{"compound": "LaIrGe2Si", "space_group": "I4mm", "method": "GGA-PBEsol", "volume [Å^3/atom]": 18.9}
{"compound": "rhombohedral Y₄AuCu₂Zn intermetallic", "space_group": "R3̄m", "method": "PET-OMAD-S (machine-learned potential)", "volume [Å^3/atom]": 21.2}
{"compound": "Cr3Co5", "space_group": "Cmmm", "method": "PET-OMat-S (machine-learned potential)", "volume [Å^3/atom]": 10.7}
{"compound": "La3Li3Bi4", "space_group": "I-43d", "method": "MACE-MPA-0 (machine-learned potential)", "volume [Å^3/atom]": 27.0}